Calculated properties

formula  space group  method  computed minimum direct band gap (G0W0+SOC) [eV]  computed difference between the direct and fundamental band gaps (G0W0+SOC) [eV]
Ca3SiN3  R-3  G₀W₀@r²SCAN  1.55  0.15
Ga2SbSe4  P4/nnc, #126  G₀W₀@r²SCAN (with r²SCAN's spin-orbit coupling added)  2.66  0.02
hexagonal LiI  -  G₀W₀@r²SCAN (with r²SCAN's spin-orbit coupling added)  6.45  0.00
scheelite-type AgReO4  -  G₀W₀@r²SCAN (with r²SCAN's spin-orbit coupling added)  3.92  0.15
NaScGe2O6  C2/c, #15  G₀W₀@r²SCAN (with r²SCAN's spin-orbit coupling added)  6.72  0.04
SrY2Se4  Pnma, #62  G₀W₀@r²SCAN (with r²SCAN's spin-orbit coupling added)  2.78  0.00
Sr2ScSbO6  P2_1/c, #14  G₀W₀@r²SCAN (with r²SCAN's spin-orbit coupling added)  6.57  0.00
CdAl4As4S  R3m, #160  G₀W₀@r²SCAN (with r²SCAN's spin-orbit coupling added)  2.55  0.00
SrAu2GeSe4  I222, #23  G₀W₀@r²SCAN (with r²SCAN's spin-orbit coupling added)  1.84  0.06
ordered MgTe0.75Se0.25  P-4m2, #115  G₀W₀@r²SCAN (with r²SCAN's spin-orbit coupling added)  3.69  0.00
Ba5Sb2O2  P4/mmm, #123  G₀W₀@r²SCAN (with r²SCAN's spin-orbit coupling added)  1.11  0.00
MgGa2SnN4  Pmn2_1, #31  G₀W₀@r²SCAN (with r²SCAN's spin-orbit coupling added)  2.87  0.00
Ga2SiTe  I-42d  G₀W₀@r²SCAN (with r²SCAN's spin-orbit coupling added)  1.56  0.13
Y2Zr2O7 pyrochlore  -  G₀W₀@r²SCAN (with r²SCAN's spin-orbit coupling added)  4.96  0.02
ordered Cd0.8Zn0.2Se  R3m, #160  G₀W₀@r²SCAN (with r²SCAN's spin-orbit coupling added)  1.67  0.00
wurtzite MgSe  -  G₀W₀@r²SCAN (with r²SCAN's spin-orbit coupling added)  4.47  0.00